First-principles data

compound	case	method	remark	C-H distance in the transition state (breaking bond) [Å]	magnitude of the transition state's imaginary frequency (rigid slab) [cm-1]	net Bader charge on the adsorbate in the transition state [e]	zero-point correction to the forward barrier [eV]
dissociation of adsorbed CH3N(CH2)CH2CN(CH3)CH3 into adsorbed CH3N(CH)CH2CN(CH3)CH3 and H on Co(0001)	-	rev-vdW-DF2	-	1.61	853	-0.77	-0.11
dissociation of adsorbed CHNH2 into adsorbed CNH2 and H on Ru(0001)	-	rev-vdW-DF2	-	1.44	675	-0.33	-0.13
reaction Rh(EtCp)(chd)* → Rh(cyclo[C(CHCH3)CHCHCHCH])(chd)* + H* on Rh(111) precovered with 10.2 H per nm²	1.57 nm² cell, chd: 1,3-cyclohexadiene	rev-vdW-DF2	-	1.44	850	0.20	-0.17
dissociation of adsorbed CH3N(CH2)NH2 into adsorbed CH3N(CH)NH2 and H on W(110)	-	rev-vdW-DF2	-	1.62	960	-0.73	-0.15
dissociation of adsorbed CH3N(CH2)CH3 into adsorbed CH3N(CH2)CH2 and H on Pt(111)	-	rev-vdW-DF2	-	2.32	255	0.47	-0.18
reaction Ti(N(CH3)2)3(Cp)* → Ti(cyclo[CCHCHCHCH])(N(CH3)2)3* + H* on N/Ti-terminated TiN(100)	-	rev-vdW-DF2	-	1.41	1105	-0.48	-0.15
CH2OH* → CHOH* + H* on Co/Si-terminated CoSi2(110)	-	rev-vdW-DF2	-	1.58	700	-0.78	-0.15
CH3CH(CH3)CH3* → CH3CH(CH2)CH3* + H* on Al/Rh-terminated RhAl(110)	-	rev-vdW-DF2	-	1.67	892	-0.14	-0.13
CH3C(C)CH3* → CH3C(C)CH2* + H* on Al/Ni-terminated NiAl(110)	-	rev-vdW-DF2	the surface itself rearranges	1.53	1015	-1.26	-0.13
Ru(CH3CH(CH2)CH3)F4(ad) → Ru(CH3C(CH2)CH3)F4(ad) + H(ad) (RuAl(100) slab, Al termination)	-	rev-vdW-DF2	-	1.71	945	-3.14	-0.21
dissociation of adsorbed N(CH3)2 into adsorbed CH3NCH2 and H on Mo(321)	-	rev-vdW-DF2	-	1.56	912	-0.61	-0.14
loss of one H atom from adsorbed CH3CH to the surface, forming CH3C* and H*, on Al-terminated CuAl2(001) (θ phase)	-	rev-vdW-DF2	the surface itself rearranges	1.60	1186	-2.08	-0.19
reaction Mo((CH3)3CN)2(N(CH3)2)2* → Mo((CH3)3CN)2(CH3NCH2)(N(CH3)2)* + H* on Si-terminated Mo3Si(110)	-	rev-vdW-DF2	-	1.57	884	-1.60	-0.16
CH3C* → CH2C* + H* on Al/Ir-terminated IrAl(110)	-	rev-vdW-DF2	-	1.53	658	-0.84	-0.11
dissociation of adsorbed CH2 into CH* and H* on Si-terminated Mo5Si3(110)	-	rev-vdW-DF2	-	1.60	923	-1.60	-0.13
dissociation of adsorbed CH3CH2CHCH2 into adsorbed CH3CHCHCH2 and H on Ir(211)	-	rev-vdW-DF2	-	1.34	132	0.03	-0.06
the reaction CH3* → CH2* + H* on Si-terminated C54-TiSi2(111)	-	rev-vdW-DF2	-	1.67	920	-1.19	-0.14
reaction Me-amd* → CH3NC(CH2)NCH3* + H* on Si-terminated NiSi2(111)	Me-amd: N,N'-dimethylacetamidinate	rev-vdW-DF2	-	1.60	867	-1.48	-0.20
the reaction CH2CHCH* → CHCHCH* + H* on Cu(111)	-	rev-vdW-DF2	-	1.83	973	-0.78	-0.16
N(CH3)2_ad → CH3NCH2_ad + H_ad on Al-terminated γ-TiAl (110)	-	rev-vdW-DF2	-	1.54	1159	-1.57	-0.20
N(CH3)2* -> CH3NCH2* + H* on RhSi(011) with the MnP structure, Si-terminated, in the b < a < c setting	-	rev-vdW-DF2	-	1.67	655	-0.74	-0.13
reaction Ru(Me-amd)2* → Ru(CH3NC(CH3)NCH2)(Me-amd)* + H* on Ru/Si-terminated CsCl-type RuSi(110)	Me-amd: N,N'-dimethylacetamidinate	rev-vdW-DF2	the barrier may be far too high, as the path may not begin at the reactant's lowest pose	1.59	825	-0.80	-0.18
dissociation of adsorbed CH3CCH into CH3CC* and H* on Si-terminated TaSi2(10-12)	-	rev-vdW-DF2	the surface itself rearranges	1.63	969	-1.43	-0.17
reaction C5H6* → C5H5* + H* on the Ni(111) surface	-	rev-vdW-DF2	-	1.42	848	-0.32	-0.14
the reaction CH3CH2CH3* → CH3CH2CH2* + H* on Sc/Si-terminated ScSi(010) (axes c < a < b)	-	rev-vdW-DF2	the program warned about an electronic state	1.73	1005	-0.73	-0.22